Computed values

* Zr2Hf3C4N (space group R3m): DFT-PBEsol density of states within about 0.2 eV of the Fermi energy 0.167 states/eV per atom